DFT results

the gas-phase protolysis ScCp2Cl + N2H4 → Sc(NH2NH)Cp2 + HCl was studied in PBE0-D3(BJ)//ωB97X-D3(BJ) (remark: the same calculation in ωB97M-V missed its lab check on transition metals' reaction enthalpies), where its heat of reaction ΔH at 298 K equals 87.4 kJ/mol.
An O atom (bonded to 2 Si at 1.62 to 1.64 Å with an angle of 131°; 2.5 Å from the defect's centre; 2.9 Å into the amorphous SiO2 from the interface) at an O vacancy (charge 0; 2.7 Å into the amorphous SiO2 from the interface) in a stack of SiO₂/Si(001) stack compressed biaxially by 1.5% was studied in r2SCAN ΔSCF on HSE06 geometries (remark: atoms' shifts narrowly missed their lab check; one small model of the interface), where its O 1s binding energy shift relative to the average inside the defect-free amorphous SiO₂ equals -0.53 eV.
Within ωB97M-V/C-PCM//B3LYP-D4, Si-N bond breaking by aqueous N(CH₃)₄⁺/OH⁻ etchant in the Si nitride model cluster Si(OH)₂F-NHSiH₃ (3 further explicit waters, etchant at 1 mol/L, its parts already together, associative path) (remark: this method missed its lab check; ωB97M-V's Si-N barriers are far below those from measured etch rates) is found to have a ΔG‡ at 25 °C (maximum rise in G from the reactants or any prior minimum) of 46.5 kJ/mol and a log10 of the per-bond transition state theory rate in s⁻¹ at 25 °C with 1 M preformed etchant complex of 4.6.
Carbon at the oxygen position in wurtzite ZnO (P6₃mc) (net spin 3 μB at charge +1 and 2 μB at charge 0) was studied in r2SCAN + one-dimensional multiphonon theory with HSE06 coupling (remark: one charge is never the lowest (negative U); from an extrapolated curve; other routes probably dominate; depends on where the coupling is taken; such values missed their lab check badly, and real capture can be far faster), where its σn(T = 300 K) for direct multiphonon capture of an electron at a defect of charge +1 equals 8.2e-17 cm².
A defect pair of tantalum at the hafnium position and aluminum at the zirconium position in ordered Hf₀.₅Zr₀.₅O₂ (Pc) (polar orthorhombic phase, Hf and Zr in alternate (001) planes, charge -1, spin 1/2, about C1 symmetry, nucleus: Zr with 7 O at 2.05 to 2.31 Å, 3.43 Å from the atom with the most spin) was studied in PBEsol on HSE06 geometries (remark: hardly checked against measurements for such a metal; the isotropic part lacks core polarization), where its ⁹¹Zr anisotropic hyperfine coupling constant b (A∥ = a + 2b) equals 0.40 MHz.
Within r2SCAN+rVV10, a surface As atom (bonded to 3 Ga, and to Zr of the adsorbate; 0.2 Å below the adsorbate-free surface's top heavy atom) beside intact adsorbed Zr(NMe2)4 on bare GaAs(110) (coverage 0.74 per nm²) is found to have a distance from As to its nearest bonded Ga neighbour of 2.40 Å, a maximum bond distance r_max(As–Ga) of 2.48 Å and a distance from surface As to the bonded Zr atom of the adsorbate of 2.88 Å.
Within r2SCAN+rVV10, the reaction Hf-O + NH3 → Hf-NH2 + H-O of one molecule with one Hf-O bond in a-HfAl₂O₅ (at one 1.95 Å bond picked for a low transition state, with the attacked Hf bonded to 6 O, and the leaving O to 1 Al and 1 Hf at an angle of 161° to the bond) (remark: this method missed its lab check on reaction energies; a learned potential made the glass; other bonds change too; the search is unsure in glasses with a metal; the attacked bond doesn't fully break; includes a lasting rearrangement of the glass) is found to have a free energy change of the reaction at 25 °C with every gaseous species at 1 bar of 0.79 eV, a free energy change of the reaction at 400 °C with every gaseous species at 1 bar of 1.45 eV and a free energy change of the reaction at 900 °C with every gaseous species at 1 bar of 2.30 eV.
Within DFT-r2SCAN, Cl on O's site next to Si on Al's site in α-Al2O3 (R-3c) (in its lowest form at each charge) (remark: not checked against measurements) is found to have a charge-state transition level (0/-1) referenced to the VBM of 6.35 eV, a dε(0/-1)/dP, referenced to the VBM of 22 meV/GPa and a ∂(E_CBM − ε(0/-1))/∂P of 27 meV/GPa.
Within PBEsol on r2SCAN geometries, S on Zr's site at the I2 stacking fault on (0001) in Zr (P6₃/mmc) (remark: not checked against measurements; a lower structure may be missing; may be too low, as whole planes slid) is found to have a segregation energy at the site closest to the fault plane (negative = bound) of -0.277 eV.
An O atom (bonded to 1 Ga and 2 Zn; 2.96 Å from the defect) at an O vacancy (charge +2; the missing O was bonded to 4 Zn; nearest metals Zn at 1.9 Å, Zn at 2.0 Å, Zn at 2.2 Å, Zn at 2.5 Å and Zn at 3.4 Å) in amorphous In-Ga-Zn-O (In:Ga:Zn = 1:1:4) was studied in HSE06 on r2SCAN geometries (remark: such values missed their lab check; a learned potential made the glass; includes a lasting rearrangement of the glass), where its ¹⁷O quadrupole coupling constant (C_Q) equals 4.88 MHz.
Rhenium at the titanium position in rutile (TiO₂) (charge 0, spin 3/2, about D2h symmetry, nucleus: O with 3 Ti at 1.92 to 2.00 Å, 4.62 Å from the atom with the most spin, mean of 4 alike) was studied in r2SCAN on HSE06 geometries (remark: in a test radical the isotropic part was over 25% off the all-electron value), where its isotropic hyperfine interaction with the oxygen-17 nucleus equals -0.18 MHz and its anisotropic part b of the ¹⁷O hyperfine interaction (A∥ = a_iso + 2b) equals -0.17 MHz.
the gas-phase ion-pair formation e⁻ + CrCp(CO)(NO) → CrCp(CO)⁺ + NO⁻ + e⁻ was studied in B2GP-PLYP-D3(BJ)//ωB97X-D3(BJ) (remark: not checked against measurements), where its thermodynamic threshold (T = 0 K) equals 8.25 eV.